Calculated properties

[HSE] BiPO4 (I41/a): calculated smallest direct gap = 5.135 eV, hole mass (harmonic mean over directions) = 0.975 m_e
[RS-DDH] AcInOSe2 (P4/nmm): calculated smallest direct gap = 2.026 eV
[GGA-PBEsol] Pb5Se3Te2 (C2/m), at 1.5 GPa: calculated smallest direct gap = 0.290 eV
[PBEsol+D3(BJ)] NaAg2AlH6 (Fm-3m): calculated smallest direct gap = 0.730 eV
[HSE] Sc2In3AlN6 (P3m1): calculated smallest direct gap = 2.635 eV
[GGA-PBEsol] cubic CdS (F-43m), +3% uniaxial strain along [110], other dimensions held: calculated smallest direct gap = 0.905 eV; vs measured: unstrained CdS (sphalerite, F-43m): band gap = 2.42 eV (298 K)
[HSEsol] AuTlI4 (C2/m), at 2 GPa: calculated smallest direct gap = 0.750 eV, median energy of the optical transitions = 2.424 eV
[revPBE0] Ag4SeF2 (I4/mmm): calculated smallest direct gap = 3.989 eV
[HSE06+D3(BJ)] C6Al2Cl10N2Se4 (P-1): calculated smallest direct gap = 1.185 eV
[N12] C7H5NO5 (P-1), -1.5% biaxial strain in the (001) plane: calculated smallest direct gap = 2.470 eV
[SOGGA] Li4SiGeS6 (Cm), +3% biaxial strain in the (001) plane, other dimensions held: calculated smallest direct gap = 1.299 eV
[DFT-LDA] InGa2TeSe2 (P3m1), -1% biaxial strain in the (0001) plane: calculated smallest direct gap = 0.295 eV
[B1WC] Bi3SbSeTe5 (R3m), +3% biaxial strain in the (0001) plane: calculated smallest direct gap = 0.695 eV
[HSEsol] HCl (Pnma), at 6 GPa: calculated smallest direct gap = 6.683 eV, hole mass (harmonic mean over directions) = 0.982 m_e
[GGA-PBEsol] Al3VO7 (R3m), on the lattice of Ga3VO7: calculated smallest direct gap = 3.151 eV
[HSEsol] SrTlO6I (P312): calculated smallest direct gap = 3.320 eV
[r2SCANh] LiCa2AgCl6 (R3), +2% biaxial strain in the (0001) plane, other dimensions held: calculated smallest direct gap = 5.060 eV
[r2SCAN0] andalusite (Al2SiO5): calculated smallest direct gap = 7.930 eV, median energy of the optical transitions = 16.45 eV; vs measured: band gap = 9.2 eV (andalusite, 300 K, normal-incidence specular reflectance)
[HISS] Sr2ZrTiO6 (Fm-3m): calculated smallest direct gap = 4.767 eV
[r²SCAN] FeSbTe (P21/c): calculated smallest direct gap = 0.543 eV
[WC] BiAsTe (Pnma) (remark: doubtful: the gap is so narrow that the bands may be crossed or inverted): calculated smallest direct gap = 0.203 eV
[GW (G0W0 from r2SCAN)] AuCl3 (P21/c): calculated smallest direct gap = 3.258 eV, median energy of the optical transitions = 7.799 eV
[HSE] triclinic CaGe2O5, +1% biaxial strain in the (010) plane: calculated smallest direct gap = 4.487 eV, energy relative to the unstrained cell = 1.803 meV/atom, mean in-plane stress, positive in tension = 2.806 GPa
[HSE] SrPtF6 (Fm-3m): calculated smallest direct gap = 4.923 eV
[HSE06+D3] SiSe2 (Ibam): calculated smallest direct gap = 3.238 eV, hole mass (harmonic mean over directions) = 1.433 m_e
[B3PW91] BiS2 (C2/m): calculated smallest direct gap = 2.268 eV
[PBEsol+D3(BJ)] Ge2H6O2S (Cmcm), -0.75% uniaxial strain along [010]: calculated smallest direct gap = 3.113 eV
[r2SCAN+D3(BJ)] Bi4Te4SeS (P2/m), -2.25% uniaxial strain along [010]: calculated smallest direct gap = 0.626 eV
[HSE06+D3(BJ)] C28H22O2S4 (P21/c), at 1 GPa: calculated smallest direct gap = 1.869 eV
[PBE0] Hg8SSe7 (P3m1), on the lattice of Cd8SSe7 (remark: doubtful: the k-mesh, or the interpolation on it, may be too coarse): calculated smallest direct gap = 0.336 eV
[HSE] CdZn4S2Se3 (Imm2), -2% biaxial strain in the (100) plane: calculated smallest direct gap = 2.342 eV, hole mass (harmonic mean over directions) = 0.347 m_e, energy relative to the unstrained cell = 6.840 meV/atom, mean in-plane stress, positive in tension = -2.409 GPa
[HSE06+D3(BJ)] Sn2S3Se (P-1), -2.4% biaxial strain in the (001) plane: calculated smallest direct gap = 1.445 eV